Computed values

Mo(110) whose terrace holds 0.9 F atoms per nm², etch step *MoF + *F → MoF2(g) (the Mo is an adatom, and takes F from the terrace), simulation cell with a 1.12 nm² cross-section parallel to the surface | RPBE//r2SCAN+rVV10 (remark: not checked against measurements; the open-shell product is less sure) | reaction energy (to the separated products) 4.03 eV | desorption energy of the gaseous product 3.61 eV | desorption energy of the gaseous product (from its lowest adsorbed form found) 4.21 eV
HCOOH(ads) → COOH(ads) + H(ads) on Ru(0001) at a PhEt precoverage of 1.3 nm⁻², 1.59 nm² cell, PhEt: ethylbenzene | rev-vdW-DF2 (remark: not checked against measurements) | reaction energy (each species adsorbed separately) -1.09 eV